Computed values

α-cristobalite SiO2(101) with 4.9 Q³ silanols/nm², surface Si atom (bonded to 3 O, and to F of the adsorbate; 1.4 Å below the adsorbate-free surface's top heavy atom) beside reacted F2 (split into F (on Si) and FHO (with OH from the slab, with no bond to the surface)), adsorption density 0.61 nm⁻²
functional: r2SCAN+rVV10
remark: other products may be lower
shortest Si–O bond: 1.61 Å
distance from Si to its farthest bonded O neighbor: 1.62 Å
Si–F bond length to the adsorbate: 1.57 Å